Simulation summary

crystal	case	method	remark	result
exchange reaction Al(CH3)2Cl(g) + Si2H6(g) → AlH(CH3)Cl(g) + CH3SiH2SiH3(g)	-	ωB97M-V//ωB97X-D3(BJ)	not checked against measurements	enthalpy of reaction at 298 K 9.3 kJ/mol; free enthalpy of reaction Δ_rG at 100 °C and 1 bar 5.1 kJ/mol; free enthalpy of reaction Δ_rG at 200 °C and 1 bar 3.7 kJ/mol; free enthalpy of reaction Δ_rG at 300 °C and 1 bar 2.4 kJ/mol; free enthalpy of reaction Δ_rG at 400 °C and 1 bar 1.0 kJ/mol
gas-phase reaction Ge(NMe2)2 → GeH(NMe2) + MeN=CH2	-	ωB97M(2)//PBE0-D3(BJ)	not checked against measurements	reaction enthalpy at 298 K 140.1 kJ/mol
gas-phase reaction Si(CH3)3(N(CH3)2) + Si(OH)(OSiH3)3 → Si(OH)(CH3)3 + Si(OSiH3)3(N(CH3)2)	second reactant: a molecular model of a lone silanol; surface modeled: silica	PBE0-D3(BJ)//ωB97X-D3(BJ)	not checked against measurements	enthalpy of reaction at 298 K -7.8 kJ/mol
gas-phase formation of Rh(SiHCl2)(PF3)2 and HCl from RhCl(PF3)2 and SiH2Cl2 by silylation	-	r²SCAN-D4//ωB97X-D3(BJ)	not checked against measurements	enthalpy of reaction at 298 K 26.5 kJ/mol